formula & symmetry & case & method & remark & result \\
\hline
MnFe4Pt2Ni3 & Pm & -0.5% uniaxial strain along [010] & PBE & - & density of electronic states g(E) within roughly 0.2 eV on either side of the Fermi level 0.708 states/eV per atom; spin polarization near the Fermi level -40.94 %; maximum spin magnetic moment on a single atom 3.335 μ_B; E(ε) − E(0) 0.255 meV atom⁻¹; axial stress under uniaxial loading (tensile positive) -1.111 GPa \\
niobium phosphide & P-6m2 & on the lattice of MoP & PBEsol & - & density of electronic states g(E) within roughly 0.2 eV on either side of the Fermi level 0.287 states/eV per atom; average v_F 3.740 10⁵ m/s \\
CsCl-type ruthenium monosilicide & - & - & rSCAN & - & density of electronic states g(E) within roughly 0.2 eV on either side of the Fermi level 0.115 states/eV per atom \\
IrCoAl4 & Cmmm & +1.5% uniaxial strain along [100], other dimensions held & PBEsol & - & density of electronic states g(E) within roughly 0.2 eV on either side of the Fermi level 0.424 states/eV per atom; E(ε) − E(0) 3.648 meV atom⁻¹; axial stress under uniaxial loading (tensile positive) 5.128 GPa \\
La3ScGe3 & P-6m2 & at 3 GPa & PBE & doubtful & density of electronic states g(E) within roughly 0.2 eV on either side of the Fermi level 0.357 states/eV per atom \\
Pd4Al3Sn & R3 & - & SCAN & - & density of electronic states g(E) within roughly 0.2 eV on either side of the Fermi level 0.195 states/eV per atom \\
ZrTaSiGe & Pmm2 & -0.5% biaxial strain in the (010) plane & PBEsol & - & density of electronic states g(E) within roughly 0.2 eV on either side of the Fermi level 0.431 states/eV per atom; E(ε) − E(0) 0.563 meV atom⁻¹; average in-plane normal stress (+ tensile, − compressive) -0.919 GPa \\
TaMoS3Se & P3m1 & - & LDA & - & density of electronic states g(E) within roughly 0.2 eV on either side of the Fermi level 0.432 states/eV per atom \\